First-principles data

Task: estimate the LDA result for a nanosheet of 2H beta-gallium selenide (3-layer-thick film).
Answer: electron affinity 4.30 eV
Measurements on GaSe (phase not stated) find an electron affinity of 3.35 eV.

Q: What does r²SCAN give for the (11-20) surface plane of Ga3PAsSb (P3m1, no. 156) (film thickness 6.0 Å)?
A: The electron affinity is 4.84 eV.

Q: What does LDA give for the (11-20) surface plane of Sn2GeSeTe2 (P3m1, no. 156) (film thickness 4.3 Å)?
A: The electron affinity is 4.11 eV.

Task: estimate the PBE+D3(BJ) result for the (110) surface plane of Mg3ZnO4 (P4/mmm, no. 123) (film thickness 8.5 Å).
Answer: electron affinity 2.43 eV

Q: What does LDA give for the (11-20) surface plane of zinc silicon nitride (ZnSiN2) (R3m, no. 160) (film thickness 4.5 Å)?
A: The electron affinity is 4.78 eV.

Task: estimate the LDA result for the (110) surface plane of rock-salt cesium iodide (film thickness 10.8 Å).
Answer: electron affinity 1.98 eV
Experimentally, CsI (Pm-3m) has an electron affinity of 0.1 eV.

Q: What does PBEsol give for a sheet of PbSnBr4?
A: The electron affinity is 4.27 eV.

Q: What does r²SCAN give for the (010) surface plane of tantalum pentoxide (Ta2O5) (Cmmm, no. 65) (film thickness 6.5 Å)?
A: The electron affinity is 3.50 eV.
In the lab, Ta2O5 (phase not stated) shows an electron affinity of 3.2 eV.

Q: What does HSE06@PBE give for the (110) surface plane of stishovite (silica) (film thickness 12.0 Å)?
A: The electron affinity is 3.48 eV.
When SiO2 (phase not stated) is measured, the electron affinity is 0.9 eV.

Task: estimate the PBE result for the (110) surface plane of zinc-blende ZnO (film thickness 8.2 Å).
Answer: electron affinity 4.71 eV
When ZnO (P63mc) is measured, the electron affinity is 4.5 eV.

Q: What does HSE06@PBE give for the (100) surface plane of PbFCl-type BaFCl (film thickness 11.1 Å)?
A: The electron affinity is 1.00 eV.

Task: estimate the r²SCAN result for the (11-20) surface of GaAl2P3 (P3m1) (3.9 Å film).
Answer: electron affinity 3.66 eV

Task: estimate the PBE result for the (11-20) surface plane of aluminum monoxycarbide (Al2CO) (P-6m2, no. 187) (film thickness 3.4 Å).
Answer: electron affinity 3.24 eV

Task: estimate the PBE result for the (100) surface plane of K5Cl3Br2 (C2/m, no. 12) (film thickness 13.3 Å).
Answer: electron affinity 2.53 eV

Task: estimate the PBEsol+D3(BJ) result for the (010) surface of In3GaN4 (Cm) (6.9 Å film).
Answer: electron affinity 4.59 eV

Q: What does revPBE give for a film, in (11-20) orientation, of MgZnSe2 (around 8 angstroms thick, outermost selenium swapped out for tellurium)?
A: The electron affinity is 3.34 eV.